{"formula": "4H-CSi", "sg": "#186", "case": "F-F pair (F_i–F_i), in its lowest form at each charge", "xc": "HSE06", "remark": "not checked against measurements", "ΔE^f (q = 0, hydrostatic, ΔV/V_0 = -1.5%) [meV]": 372, "ΔE^f (q = 0, hydrostatic, ΔV/V_0 = +1.5%) [meV]": -360, "formation enthalpy change of the defect in charge state 0 with -2% equibiaxial strain in the (001) plane [meV]": 1074, "formation enthalpy change of the defect in charge state 0 with +2% equibiaxial strain in the (001) plane [meV]": -1029, "strain-induced shift in formation energy for the lowest-energy defect orientation, uniaxial stress along [100], -1% strain, q = 0 [meV]": 84, "strain-induced shift in formation energy for the lowest-energy defect orientation, uniaxial stress along [100], +1% strain, q = 0 [meV]": -274}
{"formula": "ferroelectric orthorhombic HfO2", "case": "vacancy-N pair (V_O–N_O), in its lowest form at each charge", "xc": "HSE06", "remark": "the supercell may bias an open shell's anisotropy; not checked against measurements", "ΔE^f (q = 0, hydrostatic, ΔV/V_0 = -1.5%) [meV]": 10, "ΔE^f (q = 0, hydrostatic, ΔV/V_0 = +1.5%) [meV]": -10, "formation enthalpy change of the defect in charge state 0 with -2% equibiaxial strain in the (001) plane [meV]": -93, "formation energy change ΔE_form of the defect in charge state 0 (uniaxial stress ∥ [100], -1% strain) [meV]": -18, "formation energy change ΔE_form of the defect in charge state 0 (uniaxial stress ∥ [100], +1% strain) [meV]": 19}
{"formula": "Si", "case": "O-F pair (O_i–F_i), in its lowest form at each charge", "xc": "HSE06", "formation energy relative to the unstrained crystal at -1.5% hydrostatic volume strain, charge -1, Fermi energy at the valence band edge [meV]": 132, "formation energy relative to the unstrained crystal at +1.5% hydrostatic volume strain, charge -1, Fermi energy at the valence band edge [meV]": -129, "formation energy relative to the unstrained crystal at -2% biaxial strain in the (001) plane, most stable orientation, defect charge -1, Fermi energy at the valence band edge [meV]": 124, "formation energy relative to the unstrained crystal at +2% biaxial strain in the (001) plane, most stable orientation, defect charge -1, Fermi energy at the valence band edge [meV]": -386, "formation enthalpy change of the defect in charge state -1 with uniaxial loading along [110] to -1% strain, preferred orientation, Fermi energy at the valence-band edge [meV]": -81, "formation enthalpy change of the defect in charge state -1 with uniaxial loading along [110] to +1% strain, preferred orientation, Fermi energy at the valence-band edge [meV]": -149}
{"formula": "InGaZnO4", "sg": "P2/m", "case": "W on Ga's site, with its cations ordered, in its lowest form at each charge", "xc": "HSE06", "remark": "the supercell may bias an open shell's anisotropy; not checked against measurements", "formation energy relative to the unstrained crystal at -1.5% hydrostatic volume strain, charge +1, Fermi energy at the valence band edge [meV]": 143, "E_form(ε_biax = -2%) − E_form(ε_biax = 0), (001) plane, q = +1, E_F = E_V [meV]": -62, "strain-induced shift in formation energy for charge state q = +1 with E_F at the valence band maximum, uniaxial stress along [100], ε = -1% [meV]": -10, "strain-induced shift in formation energy for charge state q = +1 with E_F at the valence band maximum, uniaxial stress along [100], ε = +1% [meV]": 9}